{"formula": "BaRhIn5", "sg": "P4/mmm", "xc": "DFT (r2SCAN)", "nearest neighbours (Rh–In) [Å]": 2.81, "nearest neighbours (Ba–In) [Å]": 3.39}